surface reaction HCOOH(ads) + F(ads) → HCOO(ads) + HF(ads) on Mo(110) bearing 7.1 preadsorbed F per nm², cell cross-section 1.12 nm^2 by r2SCAN+rVV10//rev-vdW-DF2 (remark: the same calculation in rev-vdW-DF2 missed its lab check on clean surfaces' barriers; the layer rearranges into a higher form than its reference, and a lower one may exist; an adsorbed state may be short-lived) -> E_a of the reverse step, with the products adsorbed apart as the reference 0.08 eV